Simulation summary

Compound & Symmetry & Method & Net moment [μB per atom] \\
\hline
RuSb7As24Te48 & #8 & r2SCAN+rVV10 & 0.00 \\
ZnNiAl4O8 & #160 & r2SCAN & 0.00 \\
LiSb3O8 & C2/c & r2SCAN & 0.00 \\
β'-Mo9O26 & - & r2SCANh & 0.03 \\
chalcopyrite cadmium germanium phosphide & #122 & r2SCAN & 0.00 \\
Y3H2 & #194 & r2SCAN+rVV10 & 0.00 \\
BiAsTeSe2 & #160 & HSE06+D3 & 0.00 \\
LiSrN & #62 & r2SCAN & 0.00 \\